Simulation summary

We ran SevenNet-0+D3(BJ) (machine-learned potential) on CSi3O8 (Cmmm) and found that its lowest ω_opt(Γ) (< 0 if imaginary) is -880.9 cm^-1.
When ScTiN2 (P4/mmm) (under 5 GPa) is calculated with DFT-r2SCAN, the lowest ω_opt(Γ) (< 0 if imaginary) is 286.8 cm^-1.
When W3Al (Pm-3n) is calculated with PET-OMat-S (machine-learned potential), the lowest ω_opt(Γ) (< 0 if imaginary) is 113.4 cm^-1.
We ran DFT (LDA) on CuCdS2 (P-4m2) and found that its lowest ω_opt(Γ) (< 0 if imaginary) is 71.46 cm^-1.
When In6As5Sb (Cm) is calculated with PET-OMat-S (machine-learned potential), the lowest ω_opt(Γ) (< 0 if imaginary) is 31.54 cm^-1.
When ordered Ga0.5Al0.5As (P3m1) is calculated with AM05, the lowest ω_opt(Γ) (< 0 if imaginary) is 63.84 cm^-1.
We ran PET-MAD-S 1.6 (machine-learned potential) on V2SeS (Imm2) and found that its lowest ω_opt(Γ) (< 0 if imaginary) is 83.30 cm^-1.
We ran DFT-r2SCAN on BaSnP2O8 (C2/m) (under uniaxial strain of -4.5% in the [010] direction) and found that its lowest ω_opt(Γ) (< 0 if imaginary) is -35.35 cm^-1, its ε∞ (isotropic average) is 2.765 and its directionally averaged long-wavelength refractive index is 1.663.
When thortveitite-type In2Ge2O7 (C2/m) (+2% uniaxial strain along [010], other dimensions held) is calculated with DFT-PBEsol, the lowest ω_opt(Γ) (< 0 if imaginary) is -40.67 cm^-1, the ε∞ (isotropic average) is 3.995 and the directionally averaged long-wavelength refractive index is 1.999.
When Be3CoO4 (I-42m) is calculated with r²SCAN+rVV10, the lowest ω_opt(Γ) (< 0 if imaginary) is 258.1 cm^-1.
We ran DFT-PBE on TaVN2 (Pmm2) and found that its lowest ω_opt(Γ) (< 0 if imaginary) is 235.7 cm^-1.
We ran PET-MAD-S 1.6 (machine-learned potential) on WC-type molybdenum mononitride (under uniaxial strain of -2% in the [1-100] direction) and found that its lowest ω_opt(Γ) (< 0 if imaginary) is 308.0 cm^-1.